gallium nitride, zinc dopant on a gallium site, charge 0, spin 1/2, about Cs symmetry, nucleus: Ga with 4 N at 1.93 to 1.96 Å, 4.62 Å from the atom with the most spin, mean of 2 alike by r²SCAN on HSE06 geometries (remark: the isotropic part lacks core polarization; in a test radical the isotropic part was over 25% off the all-electron value) → isotropic ⁶⁹Ga hyperfine coupling a -19.7 MHz, axial ⁶⁹Ga hyperfine coupling b (A∥ = a + 2b) 0.94 MHz